Calculated properties

InGaZnO₄ (amorphous, low density, 5.24 g/cm³), Zn atom (bonded to 4 O at 1.86 to 2.39 Å), quenched structure 1, no defects by r²SCAN with semicore states (remark: such values missed their lab check; a learned potential made the glass) → ⁶⁷Zn quadrupolar coupling constant C_Q 42.1 MHz